Calculated properties

With r²SCAN+rVV10, we obtain for tetragonal K2NaAlH2F4 (I4/mmm) a net spin moment of 0.0 μ_B/atom.

With r²SCAN, we obtain for trigonal Li2ZnS2 (P3m1) a net spin moment of 0.0 μ_B/atom.